* cubic ZrS$_{2}$ [#225]: PBE+D3(BJ) formation energy from the elements -1.43 eV/atom [experiment: ZrS2 (hexagonal, P-3m1): formation enthalpy -577.4 kJ/mol (298 K)]
* Eu12Rh5Sb [Immm]: PBE+U largest local magnetic moment (spin contribution) 6.810 μ_B